First-principles data

Al2SSeTe (space group Cm) by mTASK => electron effective mass 0.46 electron masses
Mg₂Zn₅O₇ (space group R3m, No. 160) by DFT-r2SCAN => electron effective mass 0.25 electron masses
Li₂SiSe₃ (space group Imm2, No. 44) by DFT (LDA) => electron effective mass 0.39 electron masses
SrSc2Se4 (space group Fd-3m) by DFT-r2SCAN => electron effective mass 0.67 electron masses